Computed values

When PtAu2Sn8 [C2/m] is calculated with DFT-r2SCAN, the imaginary part of the dielectric constant due to interband transitions at 3 eV is 10 and the imaginary part of the dielectric constant due to interband transitions at 5 eV is 3.5.